First-principles data

We ran PBEsol on YNb2Ge2 (space group I4/mmm) (on the lattice of YV2Ge2) (remark: without LO-TO splitting) and found that its top zone-centre optical mode is 358 cm⁻¹.

When FeTe (space group P63/mmc) is calculated with PBEsol (remark: without LO-TO splitting), the top zone-centre optical mode is 207 cm⁻¹.

When As₃PSe₆ (space group Pm, no. 6) (cell parameters taken from As₃PTe₆) is calculated with r²SCAN+D3(BJ) (remark: without LO-TO splitting), the top zone-centre optical mode is 355 cm⁻¹.

When La2Ag6AlGa3 (space group P-6m2) is calculated with PET-OMat-S (machine-learned potential) (remark: without LO-TO splitting), the top zone-centre optical mode is 262 cm⁻¹.

We ran HSE06 on SnHfO₄ (space group Pmmm, no. 47) (remark: without LO-TO splitting) and found that its top zone-centre optical mode is 806 cm⁻¹.

We ran HSE06 on Nb₃VMo₄ (space group P4/mmm, no. 123) (remark: without LO-TO splitting) and found that its top zone-centre optical mode is 321 cm⁻¹.

We ran HSE06 on Mg₄TeSe₃ (space group Pm3̄m, no. 221) ((111) in-plane biaxial strain of +2%) (remark: without LO-TO splitting) and found that its top zone-centre optical mode is 255 cm⁻¹.

When Ta2NbPtS8 (space group Pmm2) is calculated with r²SCAN+D3(BJ) (remark: without LO-TO splitting), the top zone-centre optical mode is 397 cm⁻¹.

When TaNi₂Si₂ (space group I4/mmm, no. 139) (cell parameters taken from HfNi₂Si₂) is calculated with r²SCAN (remark: without LO-TO splitting), the top zone-centre optical mode is 531 cm⁻¹.

When Ge2SSe (space group I41/amd) is calculated with r²SCAN (remark: without LO-TO splitting), the top zone-centre optical mode is 189 cm⁻¹.

We ran PBEsol on TiAgBr₆ (space group P1̄, no. 2) (remark: without LO-TO splitting) and found that its top zone-centre optical mode is 303 cm⁻¹.

When Rb₂PdS₂ (space group Immm, no. 71) (uniaxial [100] strain of -0.5%) is calculated with r²SCAN (remark: without LO-TO splitting), the top zone-centre optical mode is 317 cm⁻¹.